First-principles data

| Crystal | System | Theory | Remark | ¹¹⁵In NMR quadrupolar coupling parameter C_Q [MHz] |
|---|---|---|---|---|
| low-density a-InGaZnO4 (ρ = 4.75 g/cm³) | In atom (bonded to 5 O; to 6 O without the defect; 2.14 Å from the defect) at an O vacancy (charge 0; the missing O was bonded to 1 In, 2 Ga and 1 Zn; nearest metals Ga at 1.6 Å, In at 2.1 Å, Ga at 2.2 Å, Zn at 2.5 Å and Ga at 2.9 Å) | HSE06 on r2SCAN geometries | such values missed their lab check, which had only other elements; a learned potential made the glass | -180 |